Within PBEsol ΔSCF on r2SCAN+rVV10 geometries, a surface Zr atom (bonded to 6 O, and to F of the adsorbate; 0.9 Å below the adsorbate-free surface's top heavy atom; one of 2 alike) beside intact adsorbed octafluorocyclobutane on bare monoclinic ZrO2(-111) (coverage 0.75 per nm²) (remark: its lab check passed, but had no case like this; less sure for a transition metal in a compound) is found to have a XPS chemical shift of Zr 3d5/2 from the substrate component of -0.04 eV.